First-principles data

With DFT-HSE06, we obtain for Ba5Bi2O2 in C2/m (remark: doubtful) an orientationally averaged effective hole mass (harmonic average) of 1.229 m₀.
With SevenNet-l3i5 (machine-learned potential), we obtain for InScKCsO4 in P-1, No. 2 an incompressibility of 84 GPa.
With DFT-HSE06, we obtain for Ge substituting for O (site 1 of 2) in trirutile zinc tantalate (1 in 24) a unit-cell parameter a of 4.775 Å, a unit-cell edge length c of 9.429 Å, a mean dopant-site bond length (CN = 3) of 2.541 Å and a change in average atomic volume of 3.924 %.
With HSEsol, we obtain for a (110)-oriented surface of W5V4Nb in P4/mmm, No. 123 (8.7 Å film) a DOS within ~0.2 eV of EF of 0.610 states/eV per atom.
With DFT-r2SCAN, we obtain for neutral antisite Se on the S sublattice (site 3 of 5) in Pb7S5SeTe in Cm, No. 8 (42-atom cell, from the pure elements) a formation energy of 0.03 eV.
Calculations on a (010)-oriented surface of Ni5Ir in Cm, No. 8 (7.6 Å film) with PET-OMat-S (machine-learned potential) yield a surface formation energy of 2.38 J/m2.
With rVV10, we obtain for neutral interstitial As in USAs in P4/nmm, No. 129 (24-atom cell) a DOS within ~0.4 eV of EF of 1.472 states/eV per atom, a spin polarization around the Fermi energy of 67.57 %, a net magnetic moment of the simulation cell (spin only) of 16.01 μB and a highest spin moment of any atom of 1.774 μB.
With BLYP+D3, we obtain for Al substituting for Si in InMgSiN3 in Cc, No. 9 (1 in 8) (remark: doubtful: it includes the strain energy of another functional's geometry) a substitution energy of 1.24 eV.
With DFT-HSE06, we obtain for the (11-20) surface of MgCd2HgTe4 in P3m1 (11.5 Å film) an ionization energy of 5.77 eV.
Calculations on neutral interstitial C in TaTi4C4 in I4/m, No. 87 (36-atom cell) with r2SCAN+SOC yield a DOS within ~0.4 eV of EF of 0.287 states/eV per atom.
Calculations on ordered PbSi2.5Ge1.5O9 in Pm, No. 6 with DFT-PBEsol (remark: doubtful) yield an orientationally averaged effective hole mass (harmonic average) of 2.934 m₀.
Calculations on a neutral Sr vacancy in Sr3SbBr3 in Pm-3m (28-atom cell, from the pure elements) with r2SCAN+D3(BJ) (remark: doubtful: it includes the strain energy of another functional's geometry) yield a formation energy of 5.23 eV.
With PET-OMat-S (machine-learned potential), we obtain for GaIrRuCr in F-43m, No. 216 (remark: not the ground state; without LO-TO splitting) a highest Γ-point phonon frequency of 230 1/cm.
Calculations on Rh substituting for Sn in strontium stannate in Imma, No. 74 (25% Rh) with DFT-HSE06 yield a calculated occupied-unoccupied gap of 1.387 eV, a net magnetic moment of the simulation cell (spin only) of 1 μB and a highest spin moment of any atom of 0.639 μB.
With OFR2, we obtain for Sc substituting for Mg (4-fold site) in magnesium boron nitride in P4/mmm, No. 123 (1 in 24) a substitution energy of -1.65 eV.
With PBE0, we obtain for ordered Cd0.2Hg0.8Se0.2S0.2Te0.6 in Pm, No. 6 a calculated bandgap of 0.47 eV.